{"formula": "Rb2PdC2", "sg": "P-3m1", "case": "on the lattice of K2PdC2", "xc": "PBEsol", "average nearest-neighbor distance ⟨dNN⟩ [Å]": 2.097, "mean bond length between the Rb site and its 12 nearest neighbours [Å]": 3.359}
{"formula": "intermetallic YPd2Pb", "sg": "Fm-3m", "case": "same cell size and shape as YPd2Sn", "xc": "PBEsol", "average nearest-neighbor distance ⟨dNN⟩ [Å]": 2.898, "mean bond length between the Pb site and its 8 nearest neighbours [Å]": 2.898}